Computed values

According to r²SCAN, an O atom (bonded to 1 In, 1 Ga and 1 Zn at 1.84 to 2.14 Å) in amorphous InGaZnO4 (defect-free, quenched sample 5) (remark: such values missed their lab check; a learned potential made the glass) has a quadrupole coupling C_Q of ¹⁷O of 3.72 MHz and a field-gradient asymmetry η of 0.89.
According to HSE06 on r2SCAN geometries, an O atom (bonded to 3 In; 2.85 Å from the defect) at interstitial H (charge -1; as a hydroxyl; nearest metals In at 2.7 Å, In at 2.7 Å, In at 3.0 Å, In at 3.3 Å and In at 3.5 Å) in amorphous indium gallium zinc oxide with an atomic ratio of In:Ga:Zn = 3:1:1 (remark: such values missed their lab check; a learned potential made the glass; it may ionize in a larger cell; metals trap two of the electrons, and in HSE06 such forms are almost never as stable as charge +1) has a quadrupole coupling C_Q of ¹⁷O of 5.76 MHz.